DFT results

## Rh(111) with 1.0 F per nm² on its terrace, etch step *Rh + *F → RhF(g) (the Rh is an adatom, and takes F from the terrace), 0.99 nm² cell
RPBE//r2SCAN+rVV10 results
remark: not checked against measurements; its electronic state is in doubt; r2SCAN+rVV10's magnetism here may be an artefact
ΔE_rxn before desorption of the products: -0.17 eV
energy of reaction forming the adsorbed product, lowest-energy structure found: -0.81 eV

## reaction Pd(OH)2⁺(g) → Pd(OH)(g) + OH⁺(g)
ωB97M-V//ωB97X-D3(BJ) results
remark: not checked against measurements
ΔE of dissociation at 0 K: 5.62 eV

## the gas-phase dissociative electron attachment e⁻ + LuBr3 → LuBr2⁻ + Br
ωB97M-V//ωB97X-D3(BJ) results
remark: not checked against measurements
reaction threshold energy from thermochemistry at 0 K: 2.58 eV

## bare non-crystalline InGaZnO4, surface Ga atom (bonded to 4 O, and to I of the adsorbate; 1.8 Å below the adsorbate-free surface's top heavy atom) beside intact adsorbed SiH2I2, at a coverage of 0.86/nm²
HSE06 ΔSCF on r2SCAN+rVV10 geometries results
remark: its lab check passed, but had no case like this; one small patch, and a learned potential made the glass; its calibration, in a metal, may not carry over; at best metastable, as a reacted form is lower
Ga 2p3/2 BE (vs. E_vac of the adsorbate-free surface, one-point calibration to experiment): 1122.99 eV

## intermediate in the aqueous cleavage of the Si-H bond of Si(GeH3)F2-H (a cluster model of SiGe) by water, 3 further explicit waters, in pure water, associative path; at this point: adduct
ωB97M-V/SMD//B3LYP-D4 results
Wiberg bond order (WBO) of the silicon–hydrogen bond to the leaving group: 0.86
IAO charge on the central Si atom: 1.36 e
charge of the departing H atom in the intrinsic atomic orbital basis: -0.22 e
WBI of the newly formed Si–O bond: 0.65

## pristine Co(0001), reaction Hf(NMe2)4 → C8H23HfN4* + H* (by C-H scission; Hf(NMe2)4 = tetrakis(dimethylamido)hafnium) at a full inhibitor layer of acetylacetone (enol) (bound by Hacac → C5H7O2* + ½ H2; 2.7 per nm²), 1.47 nm² supercell, gas pressure 10 Pa
transition-state theory on r2SCAN+rVV10 results
remark: not checked against measurements; a product has no bond to the surface, and might desorb; assumes that the H is carried off; from a constrained structure, not a true saddle; the inhibitors move aside, over an unknown barrier; with estimated vibrations
lg(r_net / s⁻¹) per site, competing pathways excluded, T = 150 °C: -20.2
lg(r_net / s⁻¹) per site, competing pathways excluded, T = 250 °C: -17.4
lg(r_net / s⁻¹) per site, competing pathways excluded, T = 350 °C: -15.4

## SiO2 on the polar faces of Al0.25Ga0.75N, Si atom (bonded to 4 O at 1.59 to 1.67 Å; 2.3 Å into the amorphous SiO2 from the interface at the N face (000-1) of Al0.25Ga0.75N) in a stack
PBEsol ΔSCF on HSE06 geometries results
remark: atoms' shifts narrowly missed their lab check; one small model of the interface; the frozen core made Si's shifts 12% too large in test molecules
ΔBE(Si 2p) vs. the amorphous SiO2 interior mean: -0.85 eV
Si 2p XPS shift (initial-state part, referenced to the average peak position inside the amorphous SiO2 film): -0.51 eV
core-hole screening contribution to the Si 2p shift with respect to the average line in the interior of the amorphous SiO2: -0.34 eV

## wet-etch step in which aqueous F⁻ breaks the Si-O bond of the SiO2 cluster model Si(OH)F2-OSiH3, no further explicit waters, etchant at 1 mol/L, associative path
r2SCAN-D4/SMD//B3LYP-D4 results
remark: this method missed its lab check; with so few waters the separated reactants lie too high, so the etchant seems too reactive
relative Gibbs energy of the pre-reactive complex (25 °C, separated reactants as zero): -72.0 kJ/mol
first transition-state free energy with respect to infinitely separated reactants (silicon–fluorine bond formation and hydrogen transfer, 25 °C): -40.9 kJ/mol
Gibbs energy of the addition intermediate at 25 °C measured from the isolated reactants: -103.0 kJ/mol
ΔG(TS2, Si–O cleavage + H transfer) vs. separated reactants at 25 °C: -17.6 kJ/mol
free energy of the product complex with respect to the isolated reactants at 25 °C: -63.6 kJ/mol

## cubic CoSi2 (space group Fm-3m, #225), free-standing (111) nanofilm (thickness 1.23 nm), 12 atomic planes, both surfaces ending in Si 0.77 Å above the adjacent Co plane as cut, ordered O overlayer adsorbed on the upper surface at a coverage of 8.2 atoms nm⁻²
r²SCAN results
remark: this method missed its lab check on elements' work functions
mean work function φ (upper and lower surfaces): 6.16 eV

## formation of the NO⁺ fragment ion via e⁻ + Rh(NO) → Rh + NO⁺ + 2e⁻ in the gas phase
ωB97M-V//ωB97X-D3(BJ) results
remark: not checked against measurements; unsure, as CCSD(T) disagrees; a ground state's spin is unsure; an atom's spin-orbit lowering may be too small
reaction threshold energy from thermochemistry at 0 K: 11.60 eV

## one lead atom on an unsupported, defect-free monolayer of 1T-HfSe2
r2SCAN+rVV10 results
remark: this method missed its lab check; may not be converged
E_sheet + E_free atom − E_sheet+atom at the most stable site: 1.85 eV
transition-state energy for penetration relative to the free atom: 2.24 eV
formation energy at the most stable site, referenced to bulk Pb: 1.25 eV
ETS for penetration vs. bulk Pb: 5.34 eV

## antipolar orthorhombic (Pbca) Hf0.5Zr0.5O2 with Al on 6.25% of the cation sites and compensating vacancies on 1.56% of the O sites, clamped to the polar phase's (001) plane at +3% biaxial strain, in its own lowest orientation, one quasi-random Hf15Zr15Al2O63 cell
LDA results
remark: not checked against measurements
smallest pseudocubic lattice constant: 4.830 Å
intermediate axis length of the pseudocubic unit cell: 5.127 Å
largest of the three pseudocubic cell lengths: 5.334 Å

## amorphous 4:2:3 indium-gallium-zinc oxide, O atom (bonded to 2 In and 1 Zn; 2.93 Å from the defect) at an O vacancy holding two H (charge +2; as one H on metal and a hydroxyl; the missing O was bonded to 4 In; nearest metals In at 2.1 Å, In at 2.3 Å, In at 2.6 Å, In at 2.6 Å and In at 3.3 Å)
r²SCAN results
remark: not checked against measurements; a learned potential made the glass; without the cell's charged background, about 0.2 eV higher per unit of positive charge; with the core hole its sign may differ
O 1s BE shift (initial state only) vs. mean O BE of the defect-free film: -0.14 eV
initial-state oxygen 1s core-electron binding energy minus that of the same atom without the defect: 0.37 eV

## hexagonal Ru (space group P63/mmc, #194)
PBEsol + non-self-consistent spin-orbit coupling on rescaled r2SCAN geometries results
remark: not checked against measurements
bulk ballistic conductance per unit area along [2-1-10] at 300 K: 1.46 ×10¹⁵ S/m²

## YAG (Y3Al5O12) (space group Ia-3d, #230), B interstitial, under the most favourable growth conditions for the dopant, Δμ_B = -0.09 eV relative to the elemental phase
r2SCAN with HSE06 band edges results
remark: a lower state may be missing; an unsure finite-size correction; not checked against measurements
defect formation energy of the +3 charge state for EF at the valence band edge: -8.08 eV
formation energy ΔEf with the Fermi level at the center of the bandgap: 1.30 eV

## SiH3/NiSi(111) (Ni/Si termination, acac precoverage 1.9 × 10¹⁴ cm⁻²), 1.54 nm² cell, acac: acetylacetonate
optB88-vdW//rev-vdW-DF2 results
remark: the same calculation in rev-vdW-DF2 missed its lab check on clean surfaces; the clean surface's cell may differ in width
weakening of adsorption relative to the clean surface (positive if weaker): 0.10 eV